compound & theory & remark & Schottky barrier height for electrons [eV] & Schottky barrier height for holes [eV] \\
\hline
Fd-3m CoCr$_2$O$_4$(100) contacted by Fm-3m TiN(100) & r2SCAN+rVV10 with HSE06 band edges & this method failed a lab check: a barrier's change between two metals on one substrate & 1.91 & 1.94 \\
I-42d SiO$_2$(001) contacted by P6$_4$22 TaSi$_2$(10-10) & r2SCAN+rVV10 with HSE06 band edges & this method failed a lab check: a barrier's change between two metals on one substrate & 3.17 & 4.65 \\
P2$_1$/c Ca$_3$WO$_6$(10-1) contacted by Fm-3m Al(110), lattice match 3 & r2SCAN+rVV10 with HSE06 band edges & this method failed a lab check: a barrier's change between two metals on one substrate & 0.615 & 4.00 \\
Fm-3m Pt(111) on I-42d CuAlS2(101) & r2SCAN+rVV10 with HSE06 band edges & this method failed a lab check: a barrier's change between two metals on one substrate & 1.91 & 1.23 \\